Computed values

According to transition-state theory on rev-vdW-DF2//r2SCAN+rVV10, the reaction Mo(CO)6 → Mo(CO)5* + CO* on W(110), with half a layer of O in threefold hollows (2×1) (1.13 nm² cell, gas at 10 Pa) (remark: this method missed its lab check on sticking probabilities; a bond of the adsorbed molecule is much longer than in the gas) has an Arrhenius E_a of the reaction from the adsorbed state at 250 °C of 0.28 eV, a common logarithm of the forward reaction rate coefficient (per second, from the adsorbed state) at 250 °C of 9.6 and a log10 of the gross forward rate per site in s⁻¹ at 250 °C, not corrected for the reverse reaction of 1.4. According to transition-state theory on r2SCAN+rVV10, Mo(CO)6 adsorbed on a full inhibitor layer of ethanethiol (bound by EtSH → C2H5S* + ½ H2; 5.0 per nm²), less one molecule per cell, on clean (100)-oriented TiN surface (surface cell area 1.78 nm², p = 10 Pa) (remark: not checked against measurements; with estimated vibrations) has a log10 θ_mol,eq (fractional, non-reactive) at 250 °C of -7.7. At the RPBE//r2SCAN+rVV10 level, H2 adsorbed on a full inhibitor layer of diethyl sulfide (bound by Et2S → C2H5S* + C2H5*; 2.5 per nm²) on bare Ru(0001) (1.57 nm² cell) (remark: r2SCAN+rVV10 missed its lab check on layers' densities and losses; a bond of the adsorbed molecule is much longer than in the gas; the reference surface relaxed to a lower form) shows an energy of molecular adsorption, with negative values meaning bound of 0.01 eV. At the transition-state theory on r2SCAN+rVV10 level, (2,4-dimethylpentadienyl)(ethylcyclopentadienyl)ruthenium adsorbed on a full inhibitor layer of acetylacetone (enol) (bound by Hacac → C5H7O2* + ½ H2; 2.7 per nm²) on bare copper(111) (surface cell area 1.48 nm², p = 10 Pa) (remark: not checked against measurements; with estimated vibrations) shows a log10 θ_mol,eq (fractional, non-reactive) at 250 °C of -8.9. At the HSE06-D3(BJ)//r2SCAN+rVV10 level, the reaction O-H* + MoCl5 → O-MoCl4* + HCl at a full inhibitor layer of (dimethylamino)trimethylsilane (bound by SiMe3(NMe2) + H* → SiC3H9* + C2H7N; 3.3 per nm²), less one molecule per cell, on Si0.5Ge0.5(100), with OH on each dimer's Si and H on its Ge, on alternate sides of the row (1.22 nm² cell) (remark: not checked against measurements; one random arrangement of the alloy) shows an energy change of reaction from isolated reactants to adsorbed products of -1.06 eV and an overall reaction energy, separated reactants to separated products of -1.01 eV. According to transition-state theory on ωB97M-V//r2SCAN+rVV10, HfCl4 adsorbed on a full inhibitor layer of (dimethylamino)trimethylsilane (bound by SiMe3(NMe2) + H* → SiC3H9* + C2H7N; 3.4 per nm²) on Si(100)(2×1) saturated with one OH/H pair per dimer (all OH on one side of the row) (surface cell area 1.18 nm², p = 10 Pa) (remark: not checked against measurements; with estimated vibrations) has a log10 θ_mol,eq (fractional, non-reactive) at 250 °C of -10.1. According to transition-state theory on optB88-vdW//r2SCAN+rVV10, the reaction C3H9Si* → CH3* + C2H6Si* at a full inhibitor layer of chlorotrimethylsilane (bound by SiMe3Cl → SiC3H9* + Cl*; 2.0 per nm²) on bare Mo(110) (1.54 nm² cell) (remark: r2SCAN+rVV10 missed its lab check on layers' densities and losses; the products may lie far above their lowest places; with estimated vibrations) has a log10 of the reverse rate constant in s⁻¹ at 250 °C of 9.7. According to transition-state theory on r2SCAN+rVV10, the reaction MoO2Cl* + H2 → MoHO2* + HCl on wurtzite CoO(0001) with 5.7 bridging OH per nm² (a model of cobalt's native oxide), carrying the product of MoO2Cl2 → MoO2Cl* + Cl* (surface cell area 1.40 nm², p = 10 Pa) (remark: not checked against measurements) has an Arrhenius E_a of the reaction from the adsorbed state at 250 °C of 1.29 eV, a log₁₀ of the Arrhenius prefactor for the surface reaction starting from the adsorbed state, in s⁻¹, at 250 °C of 10.2, a common logarithm of the forward reaction rate coefficient (per second, from the adsorbed state) at 250 °C of -2.2, a log10 of the reverse rate constant in s⁻¹ at 250 °C of 11.3 and a log10 of the probability of reaction per gas-surface collision at 250 °C of -14.5. At the transition-state theory on rev-vdW-DF2//r2SCAN+rVV10 level, the reaction O-H* + Hf(NMe2)4 → O-Hf(NMe2)3* + HNMe2 (Hf(NMe2)4 = tetrakis(dimethylamido)hafnium) at a full inhibitor layer of 1-hexyne (bound by BuCCH + OH* → C6H9* + H2O; 5.0 per nm²), less one molecule per cell, on a-HfO2 with a surface OH coverage of 6.7 per nm² (surface cell area 1.19 nm², p = 10 Pa) (remark: not checked against measurements; a surface atom is drawn up, over an unknown barrier; an unconfirmed saddle; one patch of a glass that a learned potential made; the separated products may be too high; with estimated vibrations) shows a log10(net TOF / s⁻¹) at 150 °C, without competing reactions of -18.8, a log10(net TOF / s⁻¹) at 250 °C, without competing reactions of -16.2 and a log10(net TOF / s⁻¹) at 350 °C, without competing reactions of -14.5. According to transition-state theory on r2SCAN+rVV10, the reaction MoF6 → MoF5* + F* on bare iridium(111) (surface cell area 1.02 nm², p = 10 Pa) (remark: this method missed its lab check on sticking probabilities; a higher saddle may lie on the way; the product is barely a minimum; the saddle may be that of another motion) has a log10 of the reverse rate constant in s⁻¹ at 250 °C of 12.2. According to HSE06-D3(BJ)//r2SCAN+rVV10, the reaction N-H* + Ru(EtCp)2 → N-Ru(EtCp)* + EtCpH (Ru(EtCp)2 = bis(ethylcyclopentadienyl)ruthenium) at a full inhibitor layer of pinacolborane (bound by HBpin + H* → BC6H12O2* + H2; 1.7 per nm²), less one molecule per cell, on amorphous Si3N4, surface groups: 4.3 NH2/nm² + 4.3 NH/nm² (supercell area of 1.16 nm²) (remark: not checked against measurements; its edge-sharing tetrahedra may be unusually reactive; one patch of a glass that a learned potential made; the slab has a lower form) has an apparent activation energy relative to the separated reactants of 1.38 eV, a surface reaction barrier starting from the adsorbed state of 2.63 eV, a transition-state destabilization by the inhibitor (positive if raised), inhibited minus uninhibited surface at their respective best sites of -0.29 eV, an energy change of reaction from isolated reactants to adsorbed products of 0.98 eV and an overall reaction energy, separated reactants to separated products of 1.98 eV. At the rev-vdW-DF2//r2SCAN+rVV10 level, the reaction O-H* + MoO2Cl2 → O-MoO2Cl* + HCl at a full inhibitor layer of benzoic acid (bound by PhCOOH + OH* → C7H5O2* + H2O; 3.4 per nm²) on a-SiO2 with a surface OH coverage of 4.1 per nm² (supercell area of 1.45 nm²) (remark: not checked against measurements; one patch of a glass that a learned potential made; the slab has a lower form) shows an apparent activation energy relative to the separated reactants of 1.28 eV, a surface reaction barrier starting from the adsorbed state of 1.63 eV, an energy change of reaction from isolated reactants to adsorbed products of 1.20 eV and an overall reaction energy, separated reactants to separated products of 0.84 eV. At the optB88-vdW//r2SCAN+rVV10 level, the reaction O-H* + MoO2Cl2 → O-MoO2Cl* + HCl at a full inhibitor layer of pinacolborane (bound by HBpin + H* → BC6H12O2* + H2; 2.7 per nm²), less one molecule per cell, on a-Al2O3 with a surface OH coverage of 7.2 per nm² (supercell area of 1.11 nm²) (remark: not checked against measurements; one patch of a glass that a learned potential made; other bonds change too; the slab has a lower form) shows an energy change of reaction from isolated reactants to adsorbed products of -1.60 eV and an overall reaction energy, separated reactants to separated products of -0.79 eV. At the RPBE//r2SCAN+rVV10 level, the reaction Mo(cht)(CO)3 → Mo(cht)(CO)2* + CO* (Mo(cht)(CO)3 = tricarbonyl(cycloheptatriene)molybdenum) on bare TaN(100), cubic phase, distorted (supercell area of 1.54 nm²) (remark: r2SCAN+rVV10 missed its lab check on barriers; a structure isn't fully relaxed; its electronic state is in doubt; the adsorbed molecule has a nearly broken bond; the ideal slab's distortion is peculiar to this cell) shows a surface reaction barrier starting from the adsorbed state of 2.15 eV. According to ωB97M-V//r2SCAN+rVV10, HfCl4 adsorbed on a full inhibitor layer of butanethiol (bound by BuSH + OH* → C4H9S* + H2O; 5.5 per nm²), less one molecule per cell, on hydroxylated wurtzite ZnO(0001), with 5.6 bridging OH per nm² (1.44 nm² cell) (remark: not checked against measurements; includes a rearrangement of the surface; the polar slab has an unscreened field) has an energy of molecular adsorption, with negative values meaning bound of -1.05 eV. According to transition-state theory on r2SCAN+rVV10, H2 adsorbed on amorphous TiO2 with 4.1 OH·nm⁻² following the surface reaction O-H* + Mo(cht)(CO)3 → O-Mo(CO)3(cht·H)* (surface cell area 1.46 nm², p = 10 Pa) (remark: not checked against measurements; one patch of a glass that a learned potential made) has a log10 θ_mol,eq (fractional, non-reactive) at 250 °C of -8.6.